ordered Sn0.25Si0.75 (P3m1, no. 156) was studied in PBEsol, where its c44 equals 35.54 GPa, its Hill-averaged Poisson ratio equals 0.264, its empirically estimated Vickers hardness equals 6.214 GPa, its polycrystalline longitudinal sound velocity equals 5.952 km/s, its speed of sound (shear waves, polycrystal) equals 3.369 km/s and its θD from the mean sound velocity equals 390.9 K.